According to PBEsol, DyCuSi (11-20) in P63/mmc, no. 194 (thickness t = 4.1 Å) has an average nearest-neighbor distance of 2.486 Å, a slab thickness between the outermost nuclei of 1.999 Å and a shortest nearest-neighbor distance of 2.315 Å.